1. addition RuO₄(g) + NH₃(g) → RuO₂(NH₂O)(OH)(g): ωB97M-V//ωB97X-D3(BJ) transmission coefficient κ (Eckart tunneling, highest TS, 100 °C) 2.2, transmission coefficient κ (Eckart tunneling, highest TS, 200 °C) 1.6, transmission coefficient κ (Eckart tunneling, highest TS, 300 °C) 1.4, transmission coefficient κ (Eckart tunneling, highest TS, 400 °C) 1.2
2. a free-standing (101) film of 12 cation layers cut from non-polar orthorhombic (Pbcn) ZrO2, indexed on a 5.0 × 5.6 × 5.2 Å cell, bare: r2SCAN+rVV10 (remark: not checked against measurements; the Pbcn crystal isn't quite a minimum; the film left that phase as it relaxed, and what it became depends on the search) surface excess stress per side of the slab, parallel to the 5.62 Å cell axis (negative if compressive) 9.99 N/m, excess in-plane normal force per unit width per face perpendicular to the 5.62 Å cell edge (positive in tension) 12.63 N/m, abs. excess shear stress (per face, along the 5.62 Å cell axis) 0.02 N/m
3. HCOOH* → HCOO* + H* on Ni(111): rev-vdW-DF2 (remark: this method missed its lab check) Ea from the adsorbed reactant 0.37 eV, transition-state level on the energy profile, with the gas-phase reactant as zero -0.30 eV
4. α-quartz SiO₂ (space group P3₂21, no. 154), copper on the silicon site, charge -2, spin 1/2, about C2 symmetry, nucleus: Si with 4 O at 1.59 to 1.62 Å, 5.94 Å from the atom with the most spin, mean of 2 alike: HSE06 (remark: the isotropic part lacks core polarization) ²⁹Si principal hyperfine coupling constant (smallest in magnitude) -0.45 MHz, ²⁹Si A-tensor principal component of second-largest magnitude -0.47 MHz, ²⁹Si principal hyperfine coupling constant of largest magnitude -0.79 MHz
5. the product complex of the gas-phase reaction Hf(CH3O)(MeCp)2(CH3) + Si(OH)(NH2)3 → Hf(OSi(NH2)3)(CH3O)(MeCp)(CH3) + MeCpH, singlet; second reactant: a molecular model of a silanol on nitride; surface modeled: silicon nitride; MeCpH: 1-methylcyclopentadiene: PW6B95-D3(BJ)//ωB97X-D3(BJ) (remark: not checked against measurements) relative enthalpy ΔH at 298 K (isolated reactants taken as zero) -43.7 kJ/mol
6. interstitial O in amorphous In-Zn oxide (In:Zn = 5:1), at a site where it rests at charge 0 as a peroxide ion, with O bonded to In at 2.12 Å, In at 2.19 Å, and O bonded to In at 2.18 Å, In at 2.42 Å: r2SCAN (remark: a learned potential made the glass; not checked against measurements, and a related check on crystals missed; the RPA puts such levels lower in energy; one site in one model) (2−/0) CTL below the CBM 0.20 eV
7. surface reaction AlH(CH₃)₂I* + TaI₄* ⟶ Ta(CH₃)I₄* + AlH(CH₃)I* on the Al-terminated Al₃Ta(110) slab: RPBE//rev-vdW-DF2 (remark: a lower path, on which other bonds change too, may exist; no saddle, as the path falls straight to the products) E_max(proposed path) − ΣE(separately adsorbed reactants) 2.17 eV
8. interstitial O in amorphous In-Ga-O with an In/Ga atomic ratio of 3/1, site whose relaxed geometry at charge 0 is a peroxide anion, cation neighbors In at 2.20 and 2.24 Å for one O, Ga at 1.89 Å and In at 2.14 Å for its partner: HSE06 (remark: a learned potential made the glass; not checked against measurements, and a related check on crystals missed; one site in one model) (2−/0) CTL above the VBM 1.71 eV
9. transition state for C diffusion into Pd(111), C areal density 1.7 × 10¹⁴ cm⁻², lowest-energy subsurface site no deeper than 2.15 Å ↔ lowest-energy site at 2.15–4.3 Å depth: rev-vdW-DF2 vibrational wavenumber of C in the frozen host (lower of two modes normal to the path) 767 cm^-1, higher of the two C vibrational frequencies perpendicular to the path (host atoms fixed) 771 cm^-1
10. dissociation of Al(acac)I2* into Al(acac)I* and I* on Al/Rh-terminated RhAl(110), acac: acetylacetonate: rev-vdW-DF2 (remark: this method missed its lab check; an adsorbate has partly split; the barrier may be too low, as DFT didn't follow the whole path) Ea from the adsorbed reactant 0.14 eV
11. a-InGaZnO₄ cooled at a rate of 270 × 10¹² K/s, Ga atom (bonded to 4 O; 2.91 Å from the defect) at interstitial H (charge +1; as a hydroxyl; nearest metals Ga at 2.4 Å, Ga at 2.6 Å, In at 2.7 Å, In at 2.8 Å and Ga at 2.9 Å): r2SCAN (remark: such values missed their lab check; a learned potential made the glass) ⁷¹Ga quadrupolar coupling constant C_Q 29.6 MHz, quadrupolar asymmetry parameter ηQ 0.28
12. the gas-phase protolysis SiH(CH3)3 + N2H4 → Si(CH3)3(NHNH2) + H2: ωB97M-V//ωB97X-D3(BJ) (remark: this method missed its lab check on activation energies) activation enthalpy at 298 K relative to the separated reactants on the singlet surface 161.2 kJ/mol
13. addition WOF₄(g) + H₂(g) → WH(OH)F₄(g): transition-state theory with Eckart tunneling on CCSD(T)//ωB97X-D3(BJ) (remark: not checked against measurements; may be far slower at low pressure; its basis overbinds saddles with such heavy atoms, so the barrier is probably too low) log₁₀ of the rate coefficient in cm³ molecule⁻¹ s⁻¹ at 100 °C in the high-pressure limit -39.7, log₁₀ of the rate coefficient in cm³ molecule⁻¹ s⁻¹ at 200 °C in the high-pressure limit -34.0, log₁₀ of the rate coefficient in cm³ molecule⁻¹ s⁻¹ at 300 °C in the high-pressure limit -30.1, log₁₀ of the rate coefficient in cm³ molecule⁻¹ s⁻¹ at 400 °C in the high-pressure limit -27.4
14. second intermediate along the pathway by which HF breaks the Si–Ge bond of SiH(GeH₃)₂-GeH₃ (a cluster representing SiGe) in water, 3 further explicit waters, etchant at 1 mol/L, associative path; at this point: with the bond broken and a new group on the center: ωB97M-V/SMD//B3LYP-D4 WBI of the Si–Ge bond to the leaving group 0.06, partial charge on the central Si from IAO population analysis 0.76 e, IAO charge on the leaving Ge -0.25 e, Si–F Wiberg index for the newly created bond 0.55
15. the reaction Ti(CH3CH(CH3)O)4(NH3)* → Ti(CH3CH(CH3)O)3(NH3)* + CH3CH(CH3)O* on N/Ti-terminated TiN(100): r2SCAN+rVV10//rev-vdW-DF2 (remark: this method puts whole depositions too far uphill) ΔE_rxn (species adsorbed separately) 0.94 eV
16. wurtzite ZnO, aluminum on the zinc site next to nitrogen on the oxygen site, charge 0, atom: Al with 1 N at 1.81 Å and 3 O at 1.81 Å, part of the defect: PBEsol ΔSCF on r2SCAN geometries (remark: such values missed their lab check, which had only other elements) Al 2p core-level binding energy shift relative to substitutional Al on the Zn site in charge state +1 -1.06 eV
17. 4H-SiC (space group P63mc), Cl on C's site next to Si on C's site, 4H polytype, charge +3, C1 symmetry, local vibrational mode: the highest of 2, in a phonon gap: r2SCAN (remark: its lab check passed, but had no case like this) wave number within the harmonic approximation 698 cm^-1, harmonic wavenumber for ²⁸Si → ³⁰Si isotopic substitution at the Si atom of the defect 688 cm^-1
18. cubic Cu (space group Fm-3m, no. 225), unsupported (111) film with a thickness of 0.62 nm, made, thickness: 3 atomic layers, adsorbate: Cl (ordered, top side only), coverage: 9 atoms/nm²: PBEsol on rescaled r2SCAN geometries density of states at the Fermi energy per conductor atom 0.332 states/(eV atom)
19. single gas-phase pair of neutral Si and Te atoms, zero of energy at infinitely separated atoms, lowest electronic state obtained: scalar-relativistic PBE0 (remark: not checked against measurements) potential energy of interaction with the atoms 2 Å apart -3.543 eV
20. 3C-SiC (F-43m) with Sb on 1.56% of the C sites (7.6×10²⁰ cm⁻³), periodic array of neutral dopants, at the undoped r2SCAN lattice, no spin-orbit coupling: HSE06 on r2SCAN geometries (remark: not checked against measurements; the valence band edge is ill-defined) theoretical mean energy of the Sb p level in the gap (above the valence band edge) 0.29 eV, theoretical bottom of the Sb p level in the gap (above the valence band edge) 0.27 eV, theoretical top of the Sb p level in the gap (above the valence band edge) 0.36 eV, electron occupancy of the Sb p-derived defect level in the gap 100 %, share on Sb of the Sb p level in the gap 28 %
21. reaction TaH3Cp2* + H* → TaH2Cp2* + H2* on Si-terminated TaSi2(10-12): harmonic transition-state theory on RPBE//rev-vdW-DF2 200 °C forward rate constant per site at unit coverages, log10(k/s⁻¹) 3.1, 300 °C forward rate constant per site at unit coverages, log10(k/s⁻¹) 4.8, 400 °C forward rate constant per site at unit coverages, log10(k/s⁻¹) 6.0, log10 of the backward rate constant in site⁻¹ s⁻¹ at 300 °C and unit coverages -1.6
22. W solute at the Ru(0001)∥bcc-Ta(110) CSL interface, areal solute density 1/0.76 nm⁻², commensurate 6:5 surface cells, θ = 19.5°, ε(Ta) = 0.2%, -1.8%: r2SCAN (remark: not checked against measurements; an idealized interface, with no sites tried inside the Ta; the conductor would break within itself first) fracture-surface segregation energy of a solute in Ru, from a bulk substitutional site to the Ru fracture surface, negative if bound -0.38 eV
23. the reaction Co(CH3C(O)CHC(CH2)O)(acac)* → Co(acac)* + CH3C(O)CHC(CH2)O* on Co(0001), acac: acetylacetonate: optB88-vdW//rev-vdW-DF2 (remark: the same calculation in rev-vdW-DF2 missed its lab check; no saddle, and the path may rise further) top of the proposed energy profile, referenced to the adsorbed reactant 0.84 eV
24. an antiparallel bilayer of PtS2 in AbC AcB stacking, at +4% biaxial strain, sites lettered from the bottom, anions in capitals: optB86b-vdW (remark: not checked against measurements) E_VBM − E_vac (top side) -5.934 eV, conduction band edge Ec relative to the vacuum level on the upper side -5.066 eV
25. tetragonal (P42/nmc) HfO2 with Lu on 3.12% of the cation sites and Ta on 3.12% of the cation sites, stress-free, one quasi-random Hf30LuTaO64 cell: LDA (remark: not checked against measurements; the cell is held, and may deform if free) one third of the trace of the optical dielectric tensor 5.23
26. aqueous etch step in which acetic acid breaks the Si-O bond of the SiO₂ model cluster Si(OH)₂F-OSi(OH)₃, associative pathway, 3 additional explicit waters, etchant concentration 1 mol/L: r2SCAN-D4/SMD//B3LYP-D4 (remark: this method missed its lab check) relative Gibbs energy of the post-reaction complex (25 °C, separated reactants as zero) 33.8 kJ/mol
27. a free-standing (111) film of 5 cation layers cut from monoclinic (P21/c) Hf0.5Zr0.5O2, Hf and Zr in alternate planes, with 6 H2O taken up on each face per 49 Å² cell: one-shot HSE06 on r2SCAN+rVV10 orbitals and geometries (remark: not checked against measurements; some molecules are loosely bound and turn easily; sensitive to the arrangement of H; the k-mesh can miss a band edge) ionisation energy I measured to the upper of the slab's two vacuum levels 6.89 eV, depth of the valence band maximum below the lower of the two surface vacuum levels 6.85 eV, electron affinity (E_vac − EC), higher-E_vac face 1.27 eV, electron affinity of the surface with the lower vacuum level 1.23 eV, theoretical energy band gap (counting any surface states) 5.62 eV
28. polar orthorhombic HfO₂ (Pca2₁) with N on 3.12% of anion sites, charge-compensated by vacancies on 1.56% of O sites, zero external stress, Hf₃₂O₆₁N₂ periodic cell, one domain, index 1 for the long axis and 3 for the polar axis, pointing along P relative to fluorite: HSE06 (remark: not checked against measurements) elastic stiffness coefficient c44 (Voigt notation) 94 GPa, elastic stiffness coefficient c55 (Voigt notation) 88 GPa, elastic stiffness coefficient c66 (Voigt notation) 126 GPa
29. amorphous Si₃N₄ with surface densities of 4.3 NH₂ and 4.3 NH per nm², dichlorobis(cyclopentadienyl)hafnium adsorbed on a full inhibitor layer of acetylacetone (enol) (bound by Hacac + NH2* → C5H7O2* + NH3; 3.4 per nm²), surface cell area 1.16 nm²: optB88-vdW//r2SCAN+rVV10 (remark: not checked against measurements; one patch of a glass that a learned potential made; the slab has a lower form) non-dissociative adsorption energy (negative if bound) -0.95 eV
30. gas-phase reaction C6H5NH2 + cyclo[NHSiH2NHSiH2] → C6H5NHSiH2NHSiH2NH2, second reactant: a molecular model of a silazane ring of two Si; surface modeled: silicon nitride: ωB97X-D3(BJ) (remark: a structure keeps a stray imaginary mode) Si–N interatomic distance for the bond undergoing reaction in the second reactant 1.73 angstrom, Mayer bond order of the reacting Si-N bond in the second reactant 1.05, q_Hirshfeld(Si) at the reaction site in reactant 2 0.42 e
31. IrAl(110) slab with Al/Ir termination and a NH₃ adsorbate layer, supercell area of 1.02 nm²: r2SCAN+rVV10//rev-vdW-DF2 (remark: not checked against measurements; at best metastable in rev-vdW-DF2) coverage-averaged adsorption energy at 7.8/nm², per adsorbate, negative when stable -0.39 eV
32. gaseous AlMe2(dmp), name: (3-dimethylaminopropyl)dimethylaluminium: PBE0-D3(BJ)//ωB97X-D3(BJ) (remark: not checked against measurements) vertical ionization energy 8.21 eV, AIE 7.29 eV